Pt(111) with a terrace F coverage of 8.4 nm⁻², etch step *PtF5 + *F → PtF6(g) (the Pt is an adatom, and takes F from the terrace), 1.07 nm² slab cell by RPBE//r2SCAN+rVV10 (remark: not checked against measurements; its electronic state is in doubt; the open-shell product is less sure) => desorption energy of the volatile product 0.64 eV
gaseous BMe2(StBu), name: (tert-butanethiolato)dimethylborane by ωB97M-V//ωB97X-D3(BJ) (remark: not checked against measurements) => first vertical ionization energy 9.15 eV, IE_ad 8.56 eV
gas-phase reaction Ru(PhEt)(cod) → Ru(cod) + PhEt, PhEt: ethylbenzene, cod: 1,5-cyclooctadiene by CCSD(T)//PBE0-D3(BJ) (remark: not checked against measurements) => reaction enthalpy for bond cleavage at 298 K 283.6 kJ/mol
OH⁻-induced splitting of the Si–Si linkage in Si(SiH3)(OH)2-SiH3 (a molecular model of silicon) in water with N(CH3)4⁺ present, associative route in 1 M pre-associated etchant with 3 extra explicit solvent waters by PBE0-D3(BJ)/SMD//B3LYP-D4 (remark: this method missed its lab check; in ωB97M-V/SMD it lies below a neighboring minimum, so is no barrier from that side) => relative Gibbs energy of TS2 (Si-Si cleavage, 25 °C, separated reactants = 0) 3.2 kJ/mol
dissociative (e,2e) reaction of gas-phase SeO2F2 leading to neutral SeOF2 and the O⁺ ion by PBE0-D3(BJ)//ωB97X-D3(BJ) (remark: not checked against measurements) => 0 K thermochemical threshold energy 15.93 eV
porous OSG (SiCOH) with CH3/Si = 2/3 (Si27C18O45H54 cell), reaction Si-O + H2 → Si-H + H-O of one molecule with one Si-O bond, one representative site, d(Si–O) = 1.62 Å, ∠Si–O–Si = 139°, attacked Si bound to 3 O + 1 C, leaving O to 2 Si by r2SCAN on r2SCAN+rVV10 geometries (remark: barely checked against measurements; the glass is a bond-switching model; probably about 0.2 eV too low, to judge by coupled cluster on molecules) => transition-state energy relative to the gas-phase molecule and pristine glass 2.85 eV, reaction barrier measured from the molecule's most stable state beside the bond 2.87 eV
a-Al2O3 with a surface OH coverage of 7.2 per nm², reaction Mo(C6H6)2 → Mo(C6H6)* + C6H6 at a full inhibitor layer of (dimethylamino)trimethylsilane (bound by SiMe3(NMe2) + H* → SiC3H9* + C2H7N; 2.7 per nm²), less one molecule per cell,, in-plane cell area 1.11 nm² by optB88-vdW//r2SCAN+rVV10 (remark: not checked against measurements; a structure isn't fully relaxed; one patch of a glass that a learned potential made; the slab has a lower form) => net reaction energy with reactants and products at infinite separation 1.14 eV
amorphous In-Ga-Zn oxide (In:Ga:Zn = 1:1:2), Ga atom (bonded to 4 O; 3.45 Å from the defect) at an O vacancy holding two H (charge +2; as one H on metal and a hydroxyl; the missing O was bonded to 2 In and 2 Zn; nearest metals Zn at 1.8 Å, In at 2.1 Å, In at 2.4 Å, Zn at 3.0 Å and Ga at 3.4 Å) by DFT (r2SCAN) (remark: such values missed their lab check; a learned potential made the glass) => nuclear quadrupole coupling constant C_Q of ⁷¹Ga 15.6 MHz, asymmetry parameter η of the electric field gradient tensor 0.60
pristine W(110), C atom (in C6H17N3Si; bonded to 2 H and N, and to 3 W of the surface) of reacted SiH(NMe2)3 (split into C6H18N3Si (on W) and H (on W)), surface coverage 0.88 nm⁻² by r2SCAN ΔSCF on r2SCAN+rVV10 geometries (remark: its lab check passed, but had no case like this; other products may be lower) => C 1s BE (vs. EF, one-point calibration to experiment) 285.41 eV
tungstenite (WS2) (P63/mmc, no. 194), substitutional bromine impurity at the sulfur site, atoms exchanged with reservoirs of the pure elements by hybrid DFT (HSE06) (remark: not checked against measurements) => formation energy for EF in the middle of the band gap 2.06 eV, q minimizing the formation energy E_f(q) at EF = Eg/2 above the VBM 1 e, formation energy (charge +1, Fermi level at VBM) 1.26 eV, formation energy (charge 0, Fermi level at VBM) 2.35 eV
amorphous 3:1:2 indium-gallium-zinc oxide, O atom (of a hydroxyl; neighbours Zn at 2.01 Å (which has 5 O), Zn at 2.04 Å (4 O), Zn at 2.08 Å (5 O); H at 1.007 Å; 1.01 Å from the defect) at interstitial H (charge +1; as a hydroxyl; nearest metals Zn at 2.3 Å, Zn at 2.3 Å, Zn at 2.5 Å, In at 2.6 Å and In at 2.7 Å), convolved with a 1 eV broadening function, energies calibrated on the observed peak of ZnO by LAK with a full core hole on r2SCAN geometries (remark: such values missed their lab check; a learned potential made the glass) => rising-edge energy at 0.25 Mb in the O K-edge absorption spectrum 533.93 eV, spectral centroid Ec of the oxygen K-edge absorption in the range 528 to 548 eV 539.72 eV, photon energy at the only peak of the oxygen K-edge X-ray absorption spectrum 539.5 eV
alpha-quartz SiO2, silicon–oxygen divacancy (Va(Si)–Va(O)), charge -1, spin 1/2, about C1 symmetry, nucleus: Si with 4 O at 1.60 to 1.62 Å, 6.52 Å from the atom with the most spin by r2SCAN on HSE06 geometries (remark: the isotropic part lacks core polarization) => Fermi-contact hyperfine coupling a for silicon-29 -1.94 MHz, b(²⁹Si) (A∥ = a + 2b) -0.47 MHz